DFT results

At the RPBE//rev-vdW-DF2 level, the reaction Si3H8* → SiH3SiH2SiH2* + H* on Si-terminated IrSi(011) (axes b < a < c) (remark: it probably has a faster way to split; no saddle was found on the path; the top lies below the separated reactants or products) shows a maximum energy along the proposed reaction path, relative to the gas-phase reactant of 0.40 eV. At the RPBE//rev-vdW-DF2 level, the elementary step Si$_3$H$_8$* + * → SiH$_3$SiH$_2$SiH$_2$* + H* on Mo$_5$Si$_3$(110) with Si termination (remark: it probably has a faster way to split; no saddle, as the path falls straight to the products; a reactant or product has no intact minimum; further bonds break past the saddle) shows a maximum energy along the proposed reaction path, relative to the gas-phase reactant of -0.59 eV. At the RPBE//rev-vdW-DF2 level, the reaction Al(CH3)3* → Al(CH3)2* + CH3* on Al/Ni-terminated NiAl(110) precovered with 8.5 CO per nm² (0.94 nm² cell) (remark: the barrier may be far too high, as the top wasn't joined to the reactant; any barrier to entering the layer is left out; no saddle, as the path falls straight to the products) shows a maximum energy along the proposed reaction path, relative to the gas-phase reactant of 1.52 eV. According to r2SCAN+rVV10//rev-vdW-DF2, the splitting of Al(C$_2$H$_5$)$_3$* into Al(C$_2$H$_5$)$_2$* and C$_2$H$_5$* on the Al$_3$Ti(110) surface with aluminum as the outermost layer (remark: the same calculation in rev-vdW-DF2 missed its lab check; it probably has a faster way to split; no saddle, as the path falls straight to the products; a reactant or product has no intact minimum; further bonds break past the saddle) has a maximum energy along the proposed reaction path, relative to the gas-phase reactant of -1.21 eV. According to r2SCAN+rVV10//rev-vdW-DF2, the elementary step I2* → 2I* on the Co(0001) surface (remark: the same calculation in rev-vdW-DF2 missed its lab check; no saddle, as the path falls straight to the products; a reactant or product has no intact minimum) has a maximum energy along the proposed reaction path, relative to the gas-phase reactant of -1.62 eV. According to RPBE//rev-vdW-DF2, Ir(CH$_2$CHCH$_2$)$_3$(a) → Ir(CH$_2$CHCH$_2$)$_2$(CH$_2$CHCH)(a) + H(a) on the Ir(111) facet (remark: the barrier may be too low, as DFT didn't follow the whole path; no saddle, as the path falls straight to the products) has a maximum energy along the proposed reaction path, relative to the gas-phase reactant of 1.07 eV. At the r2SCAN+rVV10//rev-vdW-DF2 level, SiH$_3$I* -> SiH$_3$* + I* on RhSi(011) with the MnP structure, Si-terminated, in the b < a < c setting (remark: the same calculation in rev-vdW-DF2 missed its lab check; no saddle was found on the path) shows a maximum energy along the proposed reaction path, relative to the gas-phase reactant of -0.57 eV. According to rev-vdW-DF2, Al(CH$_3$)$_2$Br(a) → Al(CH$_3$)$_2$(a) + Br(a) on the W(110) facet (remark: this method missed its lab check; no saddle was found on the path; a reactant or product has no intact minimum) has a maximum energy along the proposed reaction path, relative to the gas-phase reactant of -2.46 eV. According to RPBE//rev-vdW-DF2, the reaction Cu(hfac)2* → Cu(hfac)* + hfac* on Al-terminated θ-CuAl2(001) precovered with 0.5 hfac per nm² (1.83 nm² cell, hfac: hexafluoroacetylacetonate) (remark: the surface itself rearranges; no saddle was found on the path; the top lies below the separated reactants or products) has a maximum energy along the proposed reaction path, relative to the gas-phase reactant of -2.76 eV and an adsorbate-induced change in the proposed pathway's maximum energy with respect to the clean surface (gas reference) of 0.23 eV. At the r2SCAN+rVV10//rev-vdW-DF2 level, the reaction SiH2I2* → SiH2I* + I* on Mo(321) (remark: the same calculation in rev-vdW-DF2 missed its lab check; it probably has a faster way to split; no saddle, as the path falls straight to the products; a reactant or product has no intact minimum; further bonds break past the saddle) shows a maximum energy along the proposed reaction path, relative to the gas-phase reactant of -4.68 eV. At the optB88-vdW//rev-vdW-DF2 level, the reaction TaI5* → TaI4* + I* on N-terminated ε-TaN(10-11) (remark: the same calculation in rev-vdW-DF2 missed its lab check; it probably has a faster way to split; no saddle, as the path falls straight to the products; a reactant or product has no intact minimum; further bonds break past the saddle) shows a maximum energy along the proposed reaction path, relative to the gas-phase reactant of -5.15 eV. At the optB88-vdW//rev-vdW-DF2 level, decomposition of Cl$_2$* to 2 Cl* on Si-terminated NbSi$_2$(10$\bar{1}$2) (remark: the same calculation in rev-vdW-DF2 missed its lab check; no saddle, as the path falls straight to the products; a reactant or product has no intact minimum) shows a maximum energy along the proposed reaction path, relative to the gas-phase reactant of -0.72 eV.